Computed values

baddeleyite (zirconia), Ta–vacancy complex (Ta_Zr–V_Zr), lowest-energy configuration for each charge state | HSE (remark: not checked against measurements) | lowest eigenvalue of the elastic dipole tensor in charge state -3, with the Fermi level at the VBM (positive for lattice expansion) -5.4 eV | middle eigenvalue of the elastic dipole tensor, charge state -3, E_F at the valence band maximum (positive for lattice expansion) 1.0 eV | P_1 in the -3 charge state for E_F = E_v (elastic dipole principal values ordered P_1 ≥ P_2 ≥ P_3, positive for dilatation of the crystal) 12.0 eV
quartz-type germanium dioxide, Al–Al complex (Al_Ge–Al_Ge), lowest-energy configuration for each charge state | HSE (remark: the supercell may bias an open shell's anisotropy; not checked against measurements) | lowest eigenvalue of the elastic dipole tensor in charge state -1, with the Fermi level at the VBM (positive for lattice expansion) -0.2 eV | middle eigenvalue of the elastic dipole tensor, charge state -1, E_F at the valence band maximum (positive for lattice expansion) 2.7 eV | P_1 in the -1 charge state for E_F = E_v (elastic dipole principal values ordered P_1 ≥ P_2 ≥ P_3, positive for dilatation of the crystal) 4.2 eV
cubic indium oxide, Ni interstitial (Ni_i), in the energetically most favorable arrangement on its migration route | HSE (remark: the supercell may bias an open shell's anisotropy; not checked against measurements) | lowest eigenvalue of the elastic dipole tensor in charge state +2, with the Fermi level at the VBM (positive for lattice expansion) 5.8 eV | middle eigenvalue of the elastic dipole tensor, charge state +2, E_F at the valence band maximum (positive for lattice expansion) 5.8 eV | P_1 in the +2 charge state for E_F = E_v (elastic dipole principal values ordered P_1 ≥ P_2 ≥ P_3, positive for dilatation of the crystal) 9.7 eV
zincite (zinc oxide), Ag–Ga complex (Ag_Zn–Ga_Zn), lowest-energy configuration for each charge state | r²SCAN (remark: not checked against measurements) | minimum principal component of the elastic dipole tensor for q = 0 (positive = expansive) 6.2 eV | middle principal value of the elastic dipole tensor P_ij at q = 0 (positive = expands the crystal) 6.4 eV | elastic dipole tensor, max. principal value (q = 0, > 0 for expansion) 7.1 eV
4H-silicon carbide, Mg–Sc complex (Mg_Si–Sc_Si), lowest-energy configuration for each charge state | HSE (remark: the spin is unsure; not checked against measurements) | lowest eigenvalue of the elastic dipole tensor in charge state -1, with the Fermi level at the VBM (positive for lattice expansion) 19.6 eV | middle eigenvalue of the elastic dipole tensor, charge state -1, E_F at the valence band maximum (positive for lattice expansion) 23.3 eV | P_1 in the -1 charge state for E_F = E_v (elastic dipole principal values ordered P_1 ≥ P_2 ≥ P_3, positive for dilatation of the crystal) 29.8 eV
cubic yttrium oxide (Ia-3, No. 206), F–Zr complex (F_O–Zr_Y), lowest-energy configuration for each charge state | r²SCAN (remark: not checked against measurements) | minimum principal component of the elastic dipole tensor for q = 0 (positive = expansive) -2.9 eV | middle principal value of the elastic dipole tensor P_ij at q = 0 (positive = expands the crystal) 1.2 eV | elastic dipole tensor, max. principal value (q = 0, > 0 for expansion) 3.4 eV
cubic scandium oxide (Ia-3, No. 206), Mg–H complex (Mg_Sc–H_i), lowest-energy configuration for each charge state | HSE (remark: the pair may not be bound; not checked against measurements) | lowest eigenvalue of the elastic dipole tensor in charge state -2, with the Fermi level at the VBM (positive for lattice expansion) 2.1 eV | middle eigenvalue of the elastic dipole tensor, charge state -2, E_F at the valence band maximum (positive for lattice expansion) 4.0 eV | P_1 in the -2 charge state for E_F = E_v (elastic dipole principal values ordered P_1 ≥ P_2 ≥ P_3, positive for dilatation of the crystal) 5.5 eV
alpha-alumina (R-3c, No. 167), Ca–Si complex (Ca_Al–Si_Al), lowest-energy configuration for each charge state | DD-r2SCAN (remark: the supercell may bias an open shell's anisotropy; not checked against measurements) | lowest eigenvalue of the elastic dipole tensor in charge state +1, with the Fermi level at the VBM (positive for lattice expansion) 11.5 eV | middle eigenvalue of the elastic dipole tensor, charge state +1, E_F at the valence band maximum (positive for lattice expansion) 15.9 eV | P_1 in the +1 charge state for E_F = E_v (elastic dipole principal values ordered P_1 ≥ P_2 ≥ P_3, positive for dilatation of the crystal) 19.6 eV
HfSiO4 (I41/amd), interstitial Pd, in the lowest form on its migration path | GGA-PBEsol (remark: not checked against measurements) | lowest eigenvalue of the elastic dipole tensor in charge state +2, with the Fermi level at the VBM (positive for lattice expansion) 8.3 eV | middle eigenvalue of the elastic dipole tensor, charge state +2, E_F at the valence band maximum (positive for lattice expansion) 15.9 eV | P_1 in the +2 charge state for E_F = E_v (elastic dipole principal values ordered P_1 ≥ P_2 ≥ P_3, positive for dilatation of the crystal) 20.6 eV
β-Ga2O3 (C2/m), Ti on Ga's site next to Zn on Ga's site, in its lowest form at each charge | r²SCAN (remark: not checked against measurements) | minimum principal component of the elastic dipole tensor for q = 0 (positive = expansive) 5.0 eV | middle principal value of the elastic dipole tensor P_ij at q = 0 (positive = expands the crystal) 5.1 eV | elastic dipole tensor, max. principal value (q = 0, > 0 for expansion) 6.0 eV
monoclinic hafnium oxide (P21/c, No. 14), Sn–Sn complex (Sn_Hf–Sn_Hf), lowest-energy configuration for each charge state | r²SCAN (remark: not checked against measurements) | minimum principal component of the elastic dipole tensor for q = 0 (positive = expansive) -2.1 eV | middle principal value of the elastic dipole tensor P_ij at q = 0 (positive = expands the crystal) -0.7 eV | elastic dipole tensor, max. principal value (q = 0, > 0 for expansion) 4.6 eV
A-lanthanum oxide, Al–N complex (Al_La–N_O), lowest-energy configuration for each charge state | DD-r2SCAN (remark: the supercell may bias an open shell's anisotropy; not checked against measurements) | lowest eigenvalue of the elastic dipole tensor in charge state +2, with the Fermi level at the VBM (positive for lattice expansion) -10.9 eV | middle eigenvalue of the elastic dipole tensor, charge state +2, E_F at the valence band maximum (positive for lattice expansion) -1.9 eV | P_1 in the +2 charge state for E_F = E_v (elastic dipole principal values ordered P_1 ≥ P_2 ≥ P_3, positive for dilatation of the crystal) 3.4 eV
rhombohedral perovskite lanthanum aluminate, Ca–Ca complex (Ca_La–Ca_La), lowest-energy configuration for each charge state | HSEsol (remark: rough, as the host's stress is far from linear; not checked against measurements) | minimum principal component of the elastic dipole tensor for q = 0 (positive = expansive) -7.5 eV | middle principal value of the elastic dipole tensor P_ij at q = 0 (positive = expands the crystal) 2.6 eV | elastic dipole tensor, max. principal value (q = 0, > 0 for expansion) 4.0 eV
cubic boron arsenide (F-43m, No. 216), Si–Si complex (Si_B–Si_B), lowest-energy configuration for each charge state | r²SCAN (remark: the pair may not be bound; not checked against measurements) | lowest eigenvalue of the elastic dipole tensor in charge state +1, with the Fermi level at the VBM (positive for lattice expansion) 19.8 eV | middle eigenvalue of the elastic dipole tensor, charge state +1, E_F at the valence band maximum (positive for lattice expansion) 25.8 eV | P_1 in the +1 charge state for E_F = E_v (elastic dipole principal values ordered P_1 ≥ P_2 ≥ P_3, positive for dilatation of the crystal) 26.1 eV
α-quartz silica (P3221, No. 154), F–Ge complex (F_O–Ge_Si), lowest-energy configuration for each charge state | r²SCAN (remark: the supercell may bias an open shell's anisotropy; not checked against measurements) | minimum principal component of the elastic dipole tensor for q = 0 (positive = expansive) 2.5 eV | middle principal value of the elastic dipole tensor P_ij at q = 0 (positive = expands the crystal) 4.2 eV | elastic dipole tensor, max. principal value (q = 0, > 0 for expansion) 7.0 eV
face-centered cubic gold, substitutional P dopant (P_Au) | RPBE (remark: the same calculation in PBEsol missed its lab check) | lowest eigenvalue of the elastic dipole tensor (positive for lattice expansion) 0.6 eV | intermediate eigenvalue of the elastic dipole tensor (positive for lattice expansion) 0.6 eV | largest principal value of the elastic dipole tensor (positive for lattice expansion) 0.9 eV
zinc-blende AlAs (F-43m), O on As's site next to a vacancy of Al, in its lowest form at each charge | HSE (remark: not checked against measurements) | lowest eigenvalue of the elastic dipole tensor in charge state -1, with the Fermi level at the VBM (positive for lattice expansion) -22.4 eV | middle eigenvalue of the elastic dipole tensor, charge state -1, E_F at the valence band maximum (positive for lattice expansion) -17.3 eV | P_1 in the -1 charge state for E_F = E_v (elastic dipole principal values ordered P_1 ≥ P_2 ≥ P_3, positive for dilatation of the crystal) -6.8 eV
wurtzite gallium nitride, Cd–Mg complex (Cd_Ga–Mg_Ga), lowest-energy configuration for each charge state | HSE (remark: the pair may not be bound; not checked against measurements) | lowest eigenvalue of the elastic dipole tensor in charge state -2, with the Fermi level at the VBM (positive for lattice expansion) 14.1 eV | middle eigenvalue of the elastic dipole tensor, charge state -2, E_F at the valence band maximum (positive for lattice expansion) 14.3 eV | P_1 in the -2 charge state for E_F = E_v (elastic dipole principal values ordered P_1 ≥ P_2 ≥ P_3, positive for dilatation of the crystal) 16.8 eV
disilicon dinitride oxide (Cmc21, No. 36), Ag interstitial (Ag_i), in the energetically most favorable arrangement on its migration route | GGA-PBEsol (remark: the supercell may bias an open shell's anisotropy; not checked against measurements) | minimum principal component of the elastic dipole tensor for q = 0 (positive = expansive) 6.7 eV | middle principal value of the elastic dipole tensor P_ij at q = 0 (positive = expands the crystal) 7.6 eV | elastic dipole tensor, max. principal value (q = 0, > 0 for expansion) 7.7 eV
zinc-blende GaP (F-43m), Si on Ga's site next to Te on P's site, in its lowest form at each charge | r²SCAN (remark: not checked against measurements) | minimum principal component of the elastic dipole tensor for q = 0 (positive = expansive) 5.7 eV | middle principal value of the elastic dipole tensor P_ij at q = 0 (positive = expands the crystal) 5.7 eV | elastic dipole tensor, max. principal value (q = 0, > 0 for expansion) 9.9 eV
zinc-blende SiGe (F-43m), W on Si's site, an ordered alloy, in its lowest form at each charge | r²SCAN (remark: the same atoms are lower as another defect; the spin is unsure; not checked against measurements) | lowest eigenvalue of the elastic dipole tensor in charge state -1, with the Fermi level at the VBM (positive for lattice expansion) 2.5 eV | middle eigenvalue of the elastic dipole tensor, charge state -1, E_F at the valence band maximum (positive for lattice expansion) 2.5 eV | P_1 in the -1 charge state for E_F = E_v (elastic dipole principal values ordered P_1 ≥ P_2 ≥ P_3, positive for dilatation of the crystal) 4.9 eV
c-silicon, Bi–N complex (Bi_Si–N_Si), lowest-energy configuration for each charge state | DD-r2SCAN | minimum principal component of the elastic dipole tensor for q = 0 (positive = expansive) -12.3 eV | middle principal value of the elastic dipole tensor P_ij at q = 0 (positive = expands the crystal) -12.3 eV | elastic dipole tensor, max. principal value (q = 0, > 0 for expansion) 9.0 eV
β-Si3N4 (P63/m), B on Si's site next to Ti on Si's site, in its lowest form at each charge | DD-r2SCAN (remark: the pair may not be bound; the supercell may bias an open shell's anisotropy; not checked against measurements) | lowest eigenvalue of the elastic dipole tensor in charge state -2, with the Fermi level at the VBM (positive for lattice expansion) -2.2 eV | middle eigenvalue of the elastic dipole tensor, charge state -2, E_F at the valence band maximum (positive for lattice expansion) 7.2 eV | P_1 in the -2 charge state for E_F = E_v (elastic dipole principal values ordered P_1 ≥ P_2 ≥ P_3, positive for dilatation of the crystal) 10.8 eV
C (Fd-3m), Sn on C's site next to interstitial C, in its lowest form at each charge | r²SCAN (remark: depends on the cell's size) | lowest eigenvalue of the elastic dipole tensor in charge state -1, with the Fermi level at the VBM (positive for lattice expansion) 53.0 eV | middle eigenvalue of the elastic dipole tensor, charge state -1, E_F at the valence band maximum (positive for lattice expansion) 65.5 eV | P_1 in the -1 charge state for E_F = E_v (elastic dipole principal values ordered P_1 ≥ P_2 ≥ P_3, positive for dilatation of the crystal) 115.6 eV
cassiterite (tin dioxide), Au interstitial (Au_i), in the energetically most favorable arrangement on its migration route | HSE (remark: not checked against measurements) | lowest eigenvalue of the elastic dipole tensor in charge state +3, with the Fermi level at the VBM (positive for lattice expansion) 12.3 eV | middle eigenvalue of the elastic dipole tensor, charge state +3, E_F at the valence band maximum (positive for lattice expansion) 20.8 eV | P_1 in the +3 charge state for E_F = E_v (elastic dipole principal values ordered P_1 ≥ P_2 ≥ P_3, positive for dilatation of the crystal) 30.5 eV
wurtzite aluminum nitride (P63mc, No. 186), Be–C complex (Be_Al–C_N), lowest-energy configuration for each charge state | DD-r2SCAN (remark: the pair may not be bound; not checked against measurements) | lowest eigenvalue of the elastic dipole tensor in charge state -2, with the Fermi level at the VBM (positive for lattice expansion) -11.9 eV | middle eigenvalue of the elastic dipole tensor, charge state -2, E_F at the valence band maximum (positive for lattice expansion) 9.9 eV | P_1 in the -2 charge state for E_F = E_v (elastic dipole principal values ordered P_1 ≥ P_2 ≥ P_3, positive for dilatation of the crystal) 10.1 eV
zinc-blende CdTe (F-43m), As on Te's site next to Cl on Te's site, in its lowest form at each charge | DD-r2SCAN (remark: not checked against measurements) | minimum principal component of the elastic dipole tensor for q = 0 (positive = expansive) -4.8 eV | middle principal value of the elastic dipole tensor P_ij at q = 0 (positive = expands the crystal) -4.7 eV | elastic dipole tensor, max. principal value (q = 0, > 0 for expansion) -2.5 eV
CuAu-I ordered In0.5Ga0.5As, vanadium interstitial, alloy with ordered site occupancies, in the most stable geometry found along its diffusion pathway | HSE (remark: not checked against measurements) | lowest eigenvalue of the elastic dipole tensor in charge state +2, with the Fermi level at the VBM (positive for lattice expansion) 1.3 eV | middle eigenvalue of the elastic dipole tensor, charge state +2, E_F at the valence band maximum (positive for lattice expansion) 5.6 eV | P_1 in the +2 charge state for E_F = E_v (elastic dipole principal values ordered P_1 ≥ P_2 ≥ P_3, positive for dilatation of the crystal) 7.4 eV
cuprite (cuprous oxide), Cl–vacancy complex (Cl_O–V_Cu), lowest-energy configuration for each charge state | r²SCAN (remark: not checked against measurements) | minimum principal component of the elastic dipole tensor for q = 0 (positive = expansive) -0.6 eV | middle principal value of the elastic dipole tensor P_ij at q = 0 (positive = expands the crystal) 0.0 eV | elastic dipole tensor, max. principal value (q = 0, > 0 for expansion) 0.0 eV
cubic gallium arsenide, Zn interstitial (Zn_i), in the energetically most favorable arrangement on its migration route | r²SCAN (remark: a rival form or path lies close; this method missed its lab check) | minimum principal component of the elastic dipole tensor for q = 0 (positive = expansive) 7.5 eV | middle principal value of the elastic dipole tensor P_ij at q = 0 (positive = expands the crystal) 7.5 eV | elastic dipole tensor, max. principal value (q = 0, > 0 for expansion) 9.0 eV